{"formula": "K4P2S6", "sg": "P21/c", "xc": "r2SCAN+rVV10", "average Bader volume per K atom [Å³]": 21.7, "average Bader volume per P atom [Å³]": 10.9, "average Bader volume per S atom [Å³]": 35.0}
{"formula": "La6Ga2Bi", "sg": "Immm", "xc": "DFT-r2SCAN", "average Bader volume per La atom [Å³]": 31.1, "average Bader volume per Ga atom [Å³]": 30.2, "average Bader volume per Bi atom [Å³]": 46.5}
{"formula": "C10H13NO5", "sg": "P-1", "xc": "r2SCAN+rVV10", "average Bader volume per C atom [Å³]": 9.7, "average Bader volume per H atom [Å³]": 3.8, "average Bader volume per O atom [Å³]": 18.2, "average Bader volume per N atom [Å³]": 12.5}
{"formula": "MgSnP2O7", "sg": "P-1", "xc": "DFT-r2SCAN", "average Bader volume per Mg atom [Å³]": 5.5, "average Bader volume per Sn atom [Å³]": 19.5, "average Bader volume per P atom [Å³]": 2.8, "average Bader volume per O atom [Å³]": 15.0}
{"formula": "Cu2AgAl", "sg": "Pmmn", "xc": "DFT-r2SCAN", "average Bader volume per Cu atom [Å³]": 13.7, "average Bader volume per Ag atom [Å³]": 18.3, "average Bader volume per Al atom [Å³]": 8.7}
{"formula": "Mg2Pt3Al", "sg": "Cmmm", "xc": "DFT-r2SCAN", "average Bader volume per Mg atom [Å³]": 5.2, "average Bader volume per Pt atom [Å³]": 25.0, "average Bader volume per Al atom [Å³]": 5.0}
{"formula": "NdMg", "sg": "Pm-3m", "xc": "DFT-r2SCAN", "average Bader volume per Nd atom [Å³]": 30.7, "average Bader volume per Mg atom [Å³]": 28.3}
{"formula": "Mg3In2Ga2", "sg": "C2/m", "xc": "DFT-r2SCAN", "average Bader volume per Mg atom [Å³]": 8.3, "average Bader volume per In atom [Å³]": 31.2, "average Bader volume per Ga atom [Å³]": 31.5}
{"formula": "LaNpN3", "sg": "Imma", "xc": "DFT-r2SCAN", "average Bader volume per La atom [Å³]": 19.2, "average Bader volume per Np atom [Å³]": 14.3, "average Bader volume per N atom [Å³]": 13.5}
{"formula": "Hf2IrPd", "sg": "Cmcm", "xc": "DFT-r2SCAN", "average Bader volume per Hf atom [Å³]": 13.4, "average Bader volume per Ir atom [Å³]": 25.5, "average Bader volume per Pd atom [Å³]": 20.8}
{"formula": "YCuZnGa2", "sg": "I-4m2", "xc": "DFT-r2SCAN", "average Bader volume per Y atom [Å³]": 16.3, "average Bader volume per Cu atom [Å³]": 16.2, "average Bader volume per Zn atom [Å³]": 16.0, "average Bader volume per Ga atom [Å³]": 19.1}
{"formula": "C12H11N3O4", "sg": "P21", "xc": "r2SCAN+rVV10", "average Bader volume per C atom [Å³]": 9.8, "average Bader volume per H atom [Å³]": 5.0, "average Bader volume per O atom [Å³]": 16.6, "average Bader volume per N atom [Å³]": 12.5}
{"formula": "Sc6Te2S", "sg": "C2/m", "xc": "DFT-r2SCAN", "average Bader volume per Sc atom [Å³]": 16.8, "average Bader volume per Te atom [Å³]": 36.4, "average Bader volume per S atom [Å³]": 25.0}
{"formula": "1T-niobium diselenide", "xc": "r2SCAN+rVV10", "average Bader volume per Nb atom [Å³]": 13.4, "average Bader volume per Se atom [Å³]": 26.3}
{"formula": "Li3Ce2AgS6", "sg": "C2/m", "xc": "DFT-r2SCAN", "average Bader volume per Li atom [Å³]": 3.9, "average Bader volume per Ag atom [Å³]": 18.4, "average Bader volume per Ce atom [Å³]": 18.2, "average Bader volume per S atom [Å³]": 29.5}
{"formula": "Pd4Au3Sb", "sg": "I4/mmm", "xc": "DFT-r2SCAN", "average Bader volume per Pd atom [Å³]": 15.5, "average Bader volume per Au atom [Å³]": 17.9, "average Bader volume per Sb atom [Å³]": 17.2}
{"formula": "Zr2AuZn3", "sg": "Fmmm", "xc": "DFT-r2SCAN", "average Bader volume per Zr atom [Å³]": 15.2, "average Bader volume per Au atom [Å³]": 24.2, "average Bader volume per Zn atom [Å³]": 16.6}
{"formula": "SrRu2Sb2", "sg": "I4/mmm", "xc": "DFT-r2SCAN", "average Bader volume per Sr atom [Å³]": 19.3, "average Bader volume per Ru atom [Å³]": 21.4, "average Bader volume per Sb atom [Å³]": 25.7}
{"formula": "C11H14N4O5", "sg": "P-1", "xc": "r2SCAN+rVV10", "average Bader volume per C atom [Å³]": 7.5, "average Bader volume per H atom [Å³]": 4.8, "average Bader volume per O atom [Å³]": 17.8, "average Bader volume per N atom [Å³]": 12.1}
{"formula": "Ti5Zn2", "sg": "C2/m", "xc": "DFT-r2SCAN", "average Bader volume per Ti atom [Å³]": 14.5, "average Bader volume per Zn atom [Å³]": 20.1}
{"formula": "Y2TiPt4Ga3", "sg": "P-4m2", "xc": "DFT-r2SCAN", "average Bader volume per Y atom [Å³]": 15.5, "average Bader volume per Ti atom [Å³]": 10.7, "average Bader volume per Pt atom [Å³]": 24.7, "average Bader volume per Ga atom [Å³]": 14.4}
{"formula": "BaAg2Te2", "sg": "I4/mmm", "xc": "r2SCAN+rVV10", "average Bader volume per Ag atom [Å³]": 21.2, "average Bader volume per Ba atom [Å³]": 28.6, "average Bader volume per Te atom [Å³]": 36.5}
{"formula": "MgZn4Al2", "sg": "I4/mmm", "xc": "DFT-r2SCAN", "average Bader volume per Mg atom [Å³]": 7.0, "average Bader volume per Zn atom [Å³]": 19.8, "average Bader volume per Al atom [Å³]": 12.9}
{"formula": "YPt5Sn2", "sg": "Immm", "xc": "DFT-r2SCAN", "average Bader volume per Y atom [Å³]": 13.4, "average Bader volume per Pt atom [Å³]": 21.0, "average Bader volume per Sn atom [Å³]": 17.1}